Simulation summary

DD-PBE0 on HSE06 geometries predicts that the Ir(i) defect in alpha-quartz SiO2 (space group P3221) (defect charge 0, electron spin 1/2, point symmetry ~C1) has a net unpaired spin on all iridium atoms combined of 0.91 electrons, a net unpaired spin on all oxygen atoms combined of 0.11 electrons and a net unpaired spin on all silicon atoms combined of -0.02 electrons.